Computed values

## B2 C2 Mo3 Ta1 in #38
r2SCAN results
occupied C 2p band centre relative to EF: -4.98 eV

## Ag1 Cd2 Ga1 Te4 in #121
r2SCAN+rVV10 results
modulus of elasticity in shear: 15.2 GPa
tensile modulus: 40.9 GPa
Poisson's ratio: 0.35
mass density: 5.86 g/cc
modulus of hydrostatic compression: 45.4 GPa
universal anisotropic index: 0.88